First-principles data

Crystal  System  Functional  Remark  Result
B_Si defect 3.0 Å beneath the Co/Si-terminated (100) surface of CoSi  -  RPBE on rescaled rev-vdW-DF2 geometries  the same calculation in rev-vdW-DF2 missed its lab check on pure metals  energy change on moving the impurity to this site from an equivalent site 4.4 Å below the surface 0.01 eV
layer of atomic O on the Ni/Si-terminated NiSi(111) surface  axes b < a < c, 10.4 O atoms/nm²  r2SCAN+rVV10 on rescaled rev-vdW-DF2 geometries  the same calculation in rev-vdW-DF2 missed its lab check on pure metals; the layer reconstructs the surface, and other reconstructions may be lower  mean adsorption energy per O atom (O taken from gaseous H2O minus H2, negative if exothermic) -1.37 eV
4H-SiC  silicon-site magnesium (Mg_Si), at the k site of Si, total magnetic moment 1 μ_B for q = -1 and 0 μ_B for q = -2  HSE06 hybrid DFT  from an extrapolated curve; such barriers missed their lab check, and real ones can be far lower  classical activation energy for hole capture at charge -2, from the CC diagram 0.72 eV
amorphous 3:1:2 indium-gallium-zinc oxide  O atom (bonded to 1 In and 3 Zn; 3.23 Å from the defect) at an O vacancy (charge 0; the missing O was bonded to 3 In and 1 Zn; nearest metals Zn at 1.6 Å, In at 1.9 Å, In at 2.5 Å, In at 2.9 Å and In at 3.1 Å)  r2SCAN meta-GGA  not checked against measurements; a learned potential made the glass; it may ionize in a larger cell; with the core hole its sign may differ  initial-state chemical shift of the O 1s binding energy from its mean in the defect-free film 0.05 eV; O 1s BE shift (initial state only, same atom, defective minus pristine) -0.18 eV
gas-phase dissociative electron attachment e⁻ + InCp → In + Cp⁻  -  PBE0-D3(BJ)//ωB97X-D3(BJ)  not checked against measurements  thermochemical threshold Eth(0 K) 1.39 eV
amorphous InGaZnO₄ generated with a cooling rate of 3 K/ps  Zn atom (neighbours O at 1.93, 1.98, 2.05 and 2.20 Å; nearest metal Ga at 2.78 Å; 1.87 Å from the defect) at an O vacancy (charge +1; the missing O was bonded to 1 In, 1 Ga and 2 Zn; nearest metals Zn at 1.9 Å, Ga at 2.0 Å, In at 2.5 Å, Zn at 2.9 Å and Ga at 3.7 Å)  HSE06 on r2SCAN geometries  a learned potential made the glass; this form is never the stable one in HSE06  s contribution to the local spin moment in the PAW sphere 0.010 electrons; p component of the local spin magnetization in the PAW sphere 0.015 electrons; d-orbital spin population in the atom's PAW sphere 0.020 electrons
w-Zn₀.₆₇Mg₀.₃₃O containing uncompensated V_O at 6.25% of the O sites  fully relaxed, single Zn₃₂Mg₁₆O₄₅ SQS  DFT-LDA  not checked against measurements  piezoelectric coupling coefficient kt^2 11.3 %
Ruddlesden-Popper Sr3Ti2O7 with 2 Al for Ti and 1 O vacancy in 2 formula units  lowest arrangement found, stress-free, space group Cmmm, the ideal Ruddlesden-Popper cell's axes a ≤ b  DFT-LDA  not checked against measurements  cell parameter a 3.772 Å; cell length b 3.772 Å; length of lattice vector c 20.054 Å; V/f.u. 142.62 Å3; ⟨B–X–B⟩ angle (B = octahedral cation, X = bridging anion) 167.7 deg